| Crystal | Case | Functional | Remark | Thermochemical threshold energy at 0 K [eV] |
|---|---|---|---|---|
| gas-phase ion-pair formation e⁻ + nPrOH → CH2CH2OH⁺ (rearranged) + CH3⁻ + e⁻ | parent molecule: 1-propanol | PBE0-D3(BJ)//ωB97X-D3(BJ) | not checked against measurements | 10.17 |
| the gas-phase dissociative electron attachment e⁻ + ZnMe(vinyl) → ZnMe + C2H3⁻ | - | PBE0-D3(BJ)//ωB97X-D3(BJ) | not checked against measurements | 2.82 |
| gas-phase dissociative electron attachment e⁻ + SiHMe2Cl → SiMe2Cl + H⁻ | - | ωB97M-V//ωB97X-D3(BJ) | not checked against measurements | 3.25 |
| the gas-phase dissociative ionization e⁻ + GeMe(NH2)2 → GeMe(NH2)⁺ + NH2 + 2 e⁻ | - | PBE0-D3(BJ)//ωB97X-D3(BJ) | not checked against measurements | 9.98 |